Simulation summary

TASK on r2SCAN+rVV10 geometries predicts that P-3m1 HfS₂ doped with 3.1×10^20 cm^-3 V on Hf sites (2.08% substitution) (bulk layered material, ordered neutral dopants, lattice constants fixed at pristine r2SCAN+rVV10 values, SOC neglected) (remark: not checked against measurements) has a calculated centre of the lowest majority-spin V d defect level in the gap relative to the valence-band edge of 0.020 eV, a calculated bottom of the lowest majority-spin V d level in the gap (above the valence band edge) of -0.02 eV, a calculated top of the lowest V d in-gap level, majority spin, above the VBM of 0.040 eV, an occupancy of the lowest-lying majority-spin V d gap state of 100 % and a share on V of the lowest majority-spin V d level in the gap of 66 %.